Computed values

We ran r2SCAN on r2SCAN+rVV10 geometries on a vacuum-separated HfO2 (001) slab containing 2 cation planes and constructed from the non-centrosymmetric orthorhombic structure (space group Pca2_1) (polar axis c, with 2 H2O taken up on each face per 26 Å² cell, faces named by its polarization as cut) (remark: not checked against measurements; the film left that phase as it relaxed, and what it became depends on the search; sensitive to the arrangement of H) and found that its vacuum level at the polarization's positive face minus that at its negative face is 0.00 eV.
When a vacuum-separated ZrO2 (011) slab containing 8 cation planes and constructed from the non-centrosymmetric orthorhombic structure (space group Pca2_1) (polar axis c, 1×2 cell, with 3 × (F⁻ added on the positive face and O replaced by F on the negative face) per 76 Å² cell) is calculated with r2SCAN on r2SCAN+rVV10 geometries (remark: not checked against measurements; it may have no barrier to the lower form; only metastable), the vacuum level at the polarization's positive face minus that at its negative face is 0.42 eV.
We ran r2SCAN+rVV10 on a vacuum-separated Hf0.5Zr0.5O2 (101) slab containing 8 cation planes and constructed from the non-centrosymmetric orthorhombic structure (space group Pca2_1) (polar axis c, Hf and Zr in alternate planes, in-plane lattice relaxed, with areas as cut, with 1 × (OH⁻ added on the positive face and H⁺ added on the negative face) per 37 Å² cell) (remark: not checked against measurements; sensitive to the arrangement of H) and found that its vacuum level at the polarization's positive face minus that at its negative face is -0.05 eV.